DFT results

double perovskite Ba₂MoO₆Zn
functional: the Bethe-Salpeter equation (on r²SCAN's bands)
BSE binding energy of the lowest singlet exciton: 0.946 eV
energy offset ΔE of the lowest optically bright exciton from the lowest singlet state: 397 meV
total oscillator strength per unit volume of the lowest-energy bright exciton: 1.60 per nm³
first bright exciton's oscillator strength in its most strongly absorbed polarisation: 1.6 per nm³
exciton singlet–triplet splitting: 379.7 meV

triclinic yttrium gold chloride YAu₂Cl₇ (P1)
functional: the Bethe-Salpeter equation (on r²SCAN's bands)
BSE binding energy of the lowest singlet exciton: 1.222 eV
exciton singlet–triplet splitting: 170.2 meV

tetragonal cesium sodium selenide CsNaSe (P4/nmm)
functional: the Bethe-Salpeter equation (on r²SCAN's bands)
BSE binding energy of the lowest singlet exciton: 0.306 eV
energy offset ΔE of the lowest optically bright exciton from the lowest singlet state: 0.000 meV
total oscillator strength per unit volume of the lowest-energy bright exciton: 1.29 per nm³
first bright exciton's oscillator strength in its most strongly absorbed polarisation: 1.9 per nm³

monoclinic F₆Ge₂OTi (C2)
functional: the Bethe-Salpeter equation (on r²SCAN's bands)
BSE binding energy of the lowest singlet exciton: 3.068 eV
energy offset ΔE of the lowest optically bright exciton from the lowest singlet state: 1845 meV
total oscillator strength per unit volume of the lowest-energy bright exciton: 0.43 per nm³
exciton singlet–triplet splitting: 230.4 meV

monoclinic sodium cerium oxide Na₂CeO₃ (C2/m)
functional: the Bethe-Salpeter equation (on r²SCAN's bands)
BSE binding energy of the lowest singlet exciton: 1.466 eV
energy offset ΔE of the lowest optically bright exciton from the lowest singlet state: 474 meV
total oscillator strength per unit volume of the lowest-energy bright exciton: 0.17 per nm³
first bright exciton's oscillator strength in its most strongly absorbed polarisation: 0.5 per nm³
exciton singlet–triplet splitting: 251.4 meV

hexagonal BrK₃O (P6₃/mmc)
functional: the Bethe-Salpeter equation (on r²SCAN's bands)
BSE binding energy of the lowest singlet exciton: 0.620 eV
energy offset ΔE of the lowest optically bright exciton from the lowest singlet state: 0.000 meV
total oscillator strength per unit volume of the lowest-energy bright exciton: 0.14 per nm³
first bright exciton's oscillator strength in its most strongly absorbed polarisation: 0.4 per nm³
exciton singlet–triplet splitting: 15.3 meV

rhombohedral scandium bromide ScBr₃ (R3̄), gap: HSE06
functional: the Bethe-Salpeter equation (on r²SCAN's bands)
BSE binding energy of the lowest singlet exciton: 1.115 eV
energy offset ΔE of the lowest optically bright exciton from the lowest singlet state: 155 meV
total oscillator strength per unit volume of the lowest-energy bright exciton: 4.39 per nm³
first bright exciton's oscillator strength in its most strongly absorbed polarisation: 6.6 per nm³
exciton singlet–triplet splitting: 33.1 meV

tetragonal AsCl₈Ga (P4̄)
functional: the Bethe-Salpeter equation (on r²SCAN's bands)
BSE binding energy of the lowest singlet exciton: 0.837 eV
energy offset ΔE of the lowest optically bright exciton from the lowest singlet state: 133 meV
total oscillator strength per unit volume of the lowest-energy bright exciton: 0.13 per nm³
exciton singlet–triplet splitting: 79.6 meV

NaUO3F (R3m)
functional: the Bethe-Salpeter equation (on r²SCAN's bands)
BSE binding energy of the lowest singlet exciton: 1.607 eV
energy offset ΔE of the lowest optically bright exciton from the lowest singlet state: 136 meV
total oscillator strength per unit volume of the lowest-energy bright exciton: 0.98 per nm³
exciton singlet–triplet splitting: 623.5 meV

monoclinic tin tungsten oxide SnWO₄ (P2₁/c), gap: G0W0
functional: the Bethe-Salpeter equation (on r²SCAN's bands)
BSE binding energy of the lowest singlet exciton: 0.395 eV
splitting between the lowest singlet exciton and the first bright exciton: 0.000 meV
splitting between the lowest singlet and the first non-dark singlet: 0.000 meV
total oscillator strength per unit volume of the lowest-energy bright exciton: 0.14 per nm³
first bright exciton's oscillator strength in its most strongly absorbed polarisation: 0.4 per nm³
exciton singlet–triplet splitting: 104.2 meV

fergusonite O₄TaY (C2/c)
functional: the Bethe-Salpeter equation (on r²SCAN's bands)
BSE binding energy of the lowest singlet exciton: 1.054 eV
exciton singlet–triplet splitting: 127.2 meV

hexagonal Br₅Cs₃HK (P6̄2m)
functional: the Bethe-Salpeter equation (on r²SCAN's bands)
BSE binding energy of the lowest singlet exciton: 0.913 eV
energy offset ΔE of the lowest optically bright exciton from the lowest singlet state: 0.000 meV
splitting between the lowest singlet and the first non-dark singlet: 0.000 meV
total oscillator strength per unit volume of the lowest-energy bright exciton: 3.82 per nm³
first bright exciton's oscillator strength in its most strongly absorbed polarisation: 11.5 per nm³
exciton singlet–triplet splitting: 885.6 meV

Ca3Rh2O6 (C2/m)
functional: the Bethe-Salpeter equation (on r²SCAN's bands)
BSE binding energy of the lowest singlet exciton: 1.354 eV
exciton singlet–triplet splitting: 436.2 meV

tetragonal Cs₂FH (P4/mmm)
functional: the Bethe-Salpeter equation (on r²SCAN's bands)
BSE binding energy of the lowest singlet exciton: 0.535 eV
energy offset ΔE of the lowest optically bright exciton from the lowest singlet state: 0.000 meV
total oscillator strength per unit volume of the lowest-energy bright exciton: 1.54 per nm³
first bright exciton's oscillator strength in its most strongly absorbed polarisation: 4.6 per nm³
exciton singlet–triplet splitting: 258.4 meV

triclinic B₄CaHgO₈ (P1̄)
functional: the Bethe-Salpeter equation (on r²SCAN's bands)
BSE binding energy of the lowest singlet exciton: 1.319 eV
energy offset ΔE of the lowest optically bright exciton from the lowest singlet state: 566 meV
splitting between the lowest singlet and the first non-dark singlet: 566 meV
total oscillator strength per unit volume of the lowest-energy bright exciton: 0.17 per nm³
first bright exciton's oscillator strength in its most strongly absorbed polarisation: 0.5 per nm³
exciton singlet–triplet splitting: 455.8 meV

orthorhombic lithium magnesium indium chloride Li₄Mg₃In₄Cl₁₄ (Cmmm)
functional: the Bethe-Salpeter equation (on r²SCAN's bands)
BSE binding energy of the lowest singlet exciton: 0.571 eV
energy offset ΔE of the lowest optically bright exciton from the lowest singlet state: 0.000 meV
splitting between the lowest singlet and the first non-dark singlet: 0.000 meV
total oscillator strength per unit volume of the lowest-energy bright exciton: 0.61 per nm³
first bright exciton's oscillator strength in its most strongly absorbed polarisation: 1.8 per nm³

orthorhombic H₄N₂Pd (Immm)
functional: the Bethe-Salpeter equation (on r²SCAN's bands)
BSE binding energy of the lowest singlet exciton: 1.742 eV
energy offset ΔE of the lowest optically bright exciton from the lowest singlet state: 1066 meV
splitting between the lowest singlet and the first non-dark singlet: 1066 meV
total oscillator strength per unit volume of the lowest-energy bright exciton: 1.47 per nm³
first bright exciton's oscillator strength in its most strongly absorbed polarisation: 4.4 per nm³
exciton singlet–triplet splitting: 395.1 meV

monoclinic AgCNO (P2₁/m)
functional: the Bethe-Salpeter equation (on r²SCAN's bands)
BSE binding energy of the lowest singlet exciton: 0.821 eV
energy offset ΔE of the lowest optically bright exciton from the lowest singlet state: 372 meV
splitting between the lowest singlet and the first non-dark singlet: 372 meV
exciton singlet–triplet splitting: 387.9 meV

orthorhombic barium niobium oxide BaNb₂O₆ (Pbcn), gap: G0W0
functional: the Bethe-Salpeter equation (on r²SCAN's bands)
BSE binding energy of the lowest singlet exciton: 1.071 eV
energy offset ΔE of the lowest optically bright exciton from the lowest singlet state: 131 meV
splitting between the lowest singlet and the first non-dark singlet: 131 meV
exciton singlet–triplet splitting: 96.6 meV

GaSbH2Cl2 (Imm2)
functional: the Bethe-Salpeter equation (on r²SCAN's bands)
BSE binding energy of the lowest singlet exciton: 0.742 eV
energy offset ΔE of the lowest optically bright exciton from the lowest singlet state: 0.000 meV
total oscillator strength per unit volume of the lowest-energy bright exciton: 5.19 per nm³
first bright exciton's oscillator strength in its most strongly absorbed polarisation: 15.6 per nm³
exciton singlet–triplet splitting: 191.0 meV

rhombohedral ClF₃H₃K (R3), gap: G0W0
functional: the Bethe-Salpeter equation (on r²SCAN's bands)
BSE binding energy of the lowest singlet exciton: 1.948 eV
energy offset ΔE of the lowest optically bright exciton from the lowest singlet state: 0.000 meV
splitting between the lowest singlet and the first non-dark singlet: 0.000 meV
total oscillator strength per unit volume of the lowest-energy bright exciton: 0.79 per nm³
first bright exciton's oscillator strength in its most strongly absorbed polarisation: 2.4 per nm³
exciton singlet–triplet splitting: 325.5 meV

trigonal cadmium aluminum chloride CdAlCl₄ (P3̄)
functional: the Bethe-Salpeter equation (on r²SCAN's bands)
BSE binding energy of the lowest singlet exciton: 1.004 eV
energy offset ΔE of the lowest optically bright exciton from the lowest singlet state: 0.000 meV
total oscillator strength per unit volume of the lowest-energy bright exciton: 2.48 per nm³
first bright exciton's oscillator strength in its most strongly absorbed polarisation: 7.4 per nm³
exciton singlet–triplet splitting: 1147.6 meV

orthorhombic S₃SiSr (Cmce), gap: G0W0
functional: the Bethe-Salpeter equation (on r²SCAN's bands)
BSE binding energy of the lowest singlet exciton: 0.679 eV
energy offset ΔE of the lowest optically bright exciton from the lowest singlet state: 529 meV
splitting between the lowest singlet and the first non-dark singlet: 30 meV
exciton singlet–triplet splitting: 148.0 meV

cubic strontium gallium niobium oxide Sr₂GaNbO₆ (Fm3̄m)
functional: the Bethe-Salpeter equation (on r²SCAN's bands)
BSE binding energy of the lowest singlet exciton: 0.957 eV
energy offset ΔE of the lowest optically bright exciton from the lowest singlet state: 687 meV
exciton singlet–triplet splitting: 246.0 meV